DFT results

According to HSE06+D3(BJ), an In-for-Sn substitution (In_Sn) (site 2 of 4) in trigonal VSn4S3Se7 (#156) (1/12 substitution) (remark: doubtful: the cells may differ in a second way, such as a distortion that only some of them made, so their differences needn't come from the stated change) has a total magnetization of the cell of 4.588 μ_B.

At the mBEEF level, a Zr-for-Sc substitution (Zr_Sc) in rhombohedral magnesium scandium tantalum oxide (Mg2ScTaO6) (#146) (1/4 substitution) shows a total magnetization of the cell of 0.999 μ_B and a largest local spin magnetic moment μ_spin of 0.208 μ_B.

According to DFT-PBEsol, a B-for-Ge substitution (B_Ge) (5-fold site) in post-titanite CaGe2O5 (1/8 substitution) has a total magnetization of the cell of 1 μ_B and a largest local spin magnetic moment μ_spin of 0.425 μ_B.

According to r2SCAN+rVV10, a Zn-for-Ge substitution (Zn_Ge) in tetragonal GeS2 (#122) (1/10 substitution) has a total magnetization of the cell of 2 μ_B and a largest local spin magnetic moment μ_spin of 0.231 μ_B.

At the SCAN+rVV10 level, a Sb-for-Se substitution (Sb_Se) (site 5 of 6) in triclinic Rb2ZnP2Se6 (#2) (1/24 substitution) shows a total magnetization of the cell of 1.001 μ_B and a largest local spin magnetic moment μ_spin of 0.286 μ_B.

According to DFT-PBEsol, a C-for-O substitution (C_O) (6-fold site) in tetragonal barium zirconium oxide (BaZrO3) (#140) (x_C = 4.17%) has a total magnetization of the cell of 2.001 μ_B and a largest local spin magnetic moment μ_spin of 0.672 μ_B.

At the rVV10 level, a Te-for-Br substitution (Te_Br) in monoclinic ZrSe2Br2 (#12) (1/12 substitution) shows a total magnetization of the cell of 1 μ_B and a largest local spin magnetic moment μ_spin of 0.418 μ_B.

According to OFR2, P substituting for O in HgO (P3221) (1 in 12) has a total magnetization of the cell of 1 μ_B and a largest local spin magnetic moment μ_spin of 0.262 μ_B.